At the DD-PBE0 on HSE06 geometries level, the Zn-Zn pair (Zn_Al–Zn_Al) in alpha-alumina in R-3c (charge 0, spin 1, about Ci symmetry, nucleus: Zn with 6 O at 1.91 to 2.16 Å, part of the defect, 1.98 Å from the atom with the most spin, mean of 2 alike) (remark: HSE06, which gave the structure, may spread the hole too far; the isotropic part lacks core polarization) shows a ⁶⁷Zn isotropic hyperfine interaction A_iso of -26.3 MHz and an axial component (A∥ − A_iso)/2 of the ⁶⁷Zn hyperfine tensor of 2.03 MHz.
At the r2SCAN meta-GGA level, Ga on Zr's site next to Sr on Zr's site in monoclinic ZrO2 in P21/c (charge -3) shows a Q_O (Bader, single atom at r = 1.0 Å from the defect centre) of -1.31 e, a Q_O (Bader, single atom at r = 2.2 Å from the defect centre) of -1.31 e, a Q_O (Bader, single atom at r = 2.3 Å from the defect centre) of -1.31 e, a Q_O (Bader, single atom at r = 2.6 Å from the defect centre) of -1.35 e, a Q_Zr (Bader, single atom at r = 2.9 Å from the defect centre) of 2.63 e and a Q_Zr (Bader, single atom at r = 3.0 Å from the defect centre) of 2.65 e.
According to r2SCAN+rVV10, one Kr atom in MgAl₂O₄ with an amorphous structure (at one cell's bottleneck, in a ring of 4 Al, 1 Mg and 5 O atoms, centred 1.98 Å from the nearest atom of the undisturbed glass, closest contact Kr to O 2.49 Å) (remark: a learned potential made the glass; bonds of the glass change; a lower path may be missing) has a length of the jump through the saddle point of 3.0 angstrom, a largest net atomic displacement in the glass network on barrier crossing of 1.2 angstrom, an energy barrier for that single jump from its higher-energy side at coarser settings of 1.06 eV and an activation energy for that single hop out of the deeper well (coarser computational settings) of 2.09 eV.
At the r2SCAN+rVV10 level, an O atom (bonded to H and C; donating an H bond to O) of intact adsorbed hexafluoroacetylacetone (enol) on clean InP(110) (coverage 0.68 per nm²) shows an interatomic distance between bonded O and H atoms of 0.99 angstrom, an interatomic distance between bonded O and C atoms of 1.39 angstrom, a H···O distance of the donated hydrogen bond of 1.65 angstrom and a z coordinate relative to the highest non-hydrogen atom of the slab without adsorbate of 1.2 angstrom.
According to r2SCAN ΔSCF on r2SCAN+rVV10 geometries, a surface Hf atom (bonded to 6 O, and to O of the adsorbate; 1.9 Å below the adsorbate-free surface's top heavy atom; one of 2 alike) beside the adsorbed product of the step Cr(CO)6 → Cr(CO)5* + CO on HfO₂(-111) (monoclinic, hydroxylated, 2.3 terminal OH nm⁻² + 2.3 bridging OH nm⁻²) (coverage 0.76 per nm²) (remark: its lab check passed, but had no case like this; its calibration, in a metal, may not carry over; the product may have lower forms; less sure, as electrons probably drifted into a level that the hole pulls down; less sure for a transition metal in a compound) has a Hf 4f7/2 binding energy (referenced to the vacuum level of the adsorbate-free surface, calibrated to one measured line) of 21.48 eV.
At the RPBE//r2SCAN+rVV10 level, initially clean Si(100)-p(2×2) with buckled dimers after adsorption of 13.5 N atoms per nm² (1.18 nm² cell) (remark: a rebuilt layer, which a real surface needn't reach; r2SCAN+rVV10 missed its lab check on level shifts) shows a vacuum-level shift ΔE_vac from the unmodified surface, with the slab-interior potential as reference of -0.31 eV.
According to r2SCAN on r2SCAN+rVV10 geometries, an Al atom (in CH6AlN2; bonded to N and C, and to 2 O of the surface) of the adsorbed product of the step O-AlMe2* + N2H4 → O-AlMe(NHNH2)* + CH4 (earlier: AlMe3 monomer binds at O-H and loses Me as CH4) on α-cristobalite SiO₂(101) surface with 4.9 single silanol groups per nm² (coverage 0.61 per nm²) (remark: the product may have lower forms) has an atoms-in-molecules (AIM) charge on Al in the ground state of 2.41 e, a Bader charge of Al with the core hole (hole charge included) of 2.71 e and an adsorbate Bader electron gain in the core-hole state (overstates charge transfer) of 0.26.
According to transition-state theory on RPBE with PBEsol's prefactor, a single Mn adatom on Ru(10-10) (remark: the same calculation in r2SCAN+rVV10 missed its lab check on barriers; the slab's magnetism may be an artefact) has a hopping rate per path in the easiest direction at 25 °C of 4.7e+10 s⁻¹ and a hopping rate per path in the easiest direction at 100 °C of 1.1e+11 s⁻¹.
According to DD-PBE0 on HSE06 geometries, the Ag-Na pair (Ag_Zn–Na_Zn) in wurtzite zinc oxide in P6₃mc (charge -1, spin 1/2, about Cs symmetry, nucleus: Zn with 4 O at 1.92 to 1.97 Å, 3.27 Å from the atom with the most spin, mean of 2 alike) (remark: sensitive to the k-mesh; the isotropic part lacks core polarization) has a ⁶⁷Zn isotropic hyperfine interaction A_iso of -7.02 MHz and an axial component (A∥ − A_iso)/2 of the ⁶⁷Zn hyperfine tensor of -0.73 MHz.
At the PBEsol on r2SCAN geometries level, amorphous ZrB₂ with one Zr atom replaced by B (mean over sites) (remark: not checked against measurements; a learned potential made the glass) shows a substitutional formation energy referenced to bulk B and bulk Zr of 3.77 eV.
According to r2SCAN on HSE06 geometries, C on B's site next to C on B's site in BN in F-43m (charge +1, spin 1/2, about Cs symmetry, nucleus: N with 1 C at 1.45 Å and 3 B at 1.57 to 1.60 Å, 1.45 Å from the atom with the most spin) has an e²Qq/h (¹⁴N) of 2.48 MHz and a net unpaired spin inside the atomic Voronoi polyhedron of 0.006 electrons.
According to r2SCAN+rVV10 on rescaled rev-vdW-DF2 geometries, inward oxygen diffusion at RuAl(100) (Al-terminated) (the most weakly bound atom of an adsorbed layer of 5.6 O atoms/nm² (4 per cell), with the others left on the surface, from its most stable site on the surface to that up to 2.15 Å deep) (remark: not checked against measurements; the saddle leads to a state with another adatom moved) has an Ea (overall, without ZPE) of 3.40 eV.
According to LC-ωPBE-D3(BJ)/SMD//B3LYP-D4, Ta–N bond cleavage in TaO(OH)₂-NHTaO(OH)₂ (a cluster model of an oxidized tantalum nitride surface) by HF in aqueous solution (3 further explicit waters, etchant at 1 mol/L, a path on which the metal first binds the new group) (remark: this method missed its lab check; includes the metal's uptake of water; the metal may hold too few waters; forms with a further bridge, which can be much lower, were left out) has a Gibbs free energy of the reactant complex relative to the separated reactants at 25 °C of -113.1 kJ/mol, a first transition-state free energy with respect to infinitely separated reactants (tantalum–fluorine bond formation and hydrogen transfer, 25 °C) of -99.4 kJ/mol, a ΔG of the intermediate vs. separated reactants (bond intact, new ligand other than H2O on the metal, 25 °C) of -167.6 kJ/mol and a free energy of the second transition state (Ta–N bond breaking and hydrogen transfer) with respect to the isolated reactants at 25 °C of -109.8 kJ/mol.
At the HSE06 hybrid DFT level, Be on Zr's site in HfZrO4 in P-1 (an ordered alloy, with the pure elements as reservoirs) (remark: a hybrid suits this metal reservoir poorly; not checked against measurements) shows a formation energy with the Fermi level at midgap of 5.72 eV, a lowest-formation-energy charge state at midgap of -2 e and a formation energy in the -2 charge state with the Fermi level at the valence band maximum of 11.17 eV.
According to r2SCAN meta-GGA, the H interstitial at the SiO₂/Si₀.₇₅Ge₀.₂₅(110) interface (Si₀.₇₅Ge₀.₂₅ strained to Si) (0.2 Å into the Si0.75Ge0.25 from interface 1, bonded to 1 Si at charge +1, bonded to 1 Si at charge -1, Fermi level at the VBM of Si0.75Ge0.25, against H2 molecules) (remark: one site in one model; its rebonding leaves an atom further out short of a bond; not checked against measurements) has a defect formation energy in charge state 0 of 1.41 eV.
At the r2SCAN meta-GGA level, cleavage on the (111) plane of BAs in F-43m (cut between atomic planes 2.07 Å apart, with B outermost on one side and As on the other) (remark: may depend on the slab's thickness; on a k-mesh that may miss the band edges) shows a calculated band gap at large rigid separation of 0.00 eV.
According to LAK on r2SCAN geometries, an In atom (bonded to 5 O; 2.69 Å from the defect) at interstitial H (charge -1; as a hydroxyl; nearest metals In at 2.4 Å, In at 2.7 Å, In at 2.7 Å, In at 3.3 Å and In at 3.4 Å) in amorphous oxide of In and Zn in the atomic ratio 2:1 (remark: such values missed their lab check, which had only other elements; a learned potential made the glass; it may ionize in a larger cell; metals trap two of the electrons, and in HSE06 such forms are almost never as stable as charge +1) has a ¹¹⁵In nuclear quadrupole coupling constant (C_Q) of 174 MHz.
At the r2SCAN on r2SCAN+rVV10 geometries level, lutetium substituted on the hafnium site at the 180° domain wall on (010) in ferroelectric Pca2_1 Hf₀.₅Zr₀.₅O₂ (with the tetragonal pattern reversed and the polar layers in register, which is locally Pbca, cations ordered in planes that alternate along c, charge -1, defect at (0, 0, 0) of the non-polar parent's cell, one defect per 53 Å² of wall, wall moving with oxygen crossing the cation plane) (remark: not checked against measurements; uncorrected for its images' field, which can attract the wall) shows an energy barrier for the domain wall to step through the defect in the easier direction of 0.880 eV, an Ea for the wall step through the defect, harder direction of 0.901 eV, a maximum cumulative energy rise as the domain wall passes the defect, easier direction of 0.880 eV and an overall barrier to wall passage through the defect, higher-barrier direction of 0.901 eV.
At the optB88-vdW on rev-vdW-DF2 geometries level, an ordered monolayer of the thiol C6H6S (R-SH → RS* + H*, R = phenyl, H* on a surface anion) on clean hexagonal La₂O₃(0001) (remark: not checked against measurements; a small difference, which magnifies errors; at one density or more, includes a rearrangement of the surface) shows an incremental reaction energy per added molecule (2.99 → 3.74 nm⁻², negative if exothermic) of -2.8 eV and an incremental reaction energy per added molecule (3.74 → 4.99 nm⁻², negative if exothermic) of -0.1 eV.
At the PBEsol ΔSCF on r2SCAN+rVV10 geometries level, a surface Ti atom (bonded to 5 N, and to O of the adsorbate; 0.1 Å below the adsorbate-free surface's top heavy atom; one of 4 alike) beside the adsorbed product of the step W(CO)6 → W(CO)5* + CO* on clean TiN(100) (coverage 0.86 per nm²) (remark: its lab check passed, but had no case like this; the program warned about the relaxation's electronic state; its calibration, in a metal, may not carry over; the product may have lower forms) shows a Ti 2p3/2 BE (vs. EF, one-point calibration to experiment) of 454.94 eV.
According to DFT (PBEsol), a single W adatom on 1.5% biaxially tensile-strained Au(111) (remark: not checked against measurements; the adatom is metastable, as it's lower once it enters or rearranges the surface) has a hopping diffusion barrier E_hop along the lowest-barrier direction of 0.138 eV and an activation energy for adatom exchange with a surface atom of 0.244 eV.
According to ωB97M-V/SMD//B3LYP-D4 with 12 explicit outer waters and a learned potential's vibrations, the aqueous conversion of [Te(C4H3O6)(OH)4]⁻ (octahedral, singlet, ligand bound by 2 alcohol O, protonated at carboxyl O) to [Te(C4H3O6)(OH)4]⁻ (octahedral, singlet, ligand bound by 1 alcohol O and 1 carboxyl O, protonated at alcohol O) (ligand, in any protonation state: L-tartrate) (remark: not checked against measurements; unsure by about 10 kJ/mol) has a standard Gibbs energy difference (products − reactants) at 25 °C of 3.0 kJ/mol.
At the HSE06 hybrid DFT level, an N vacancy near the interface of SiO2 on the polar faces of Al0.25Ga0.75N (3.2 Å into the Al0.25Ga0.75N from interface 2, the N face, (000-1), of Al0.25Ga0.75N against SiO2, at a site bonded to 2 Al + 2 Ga) (remark: one site in one model) shows a total spin magnetisation in charge state +3 of 0.00 Bohr magnetons and a minimum Al-Ga distance across the vacancy (q = +3) of 3.70 angstrom.
At the ωB97M-V/SMD//B3LYP-D4 level, the first intermediate (IM1) in the aqueous reaction of the OH⁻ ion with Si(NH₂)₃-NH₂ (silicon nitride cluster model, Si-N cleavage) (2 further explicit waters, etchant at 1 mol/L, associative path; at this point: adduct) shows a Wiberg bond index of the Si–N bond to the leaving group of 0.65, an intrinsic atomic orbital partial charge on the central silicon atom of 1.69 e, an IAO charge q(N) of the leaving atom of -1.00 e and a Wiberg bond index of the newly formed Si–O bond of 0.51.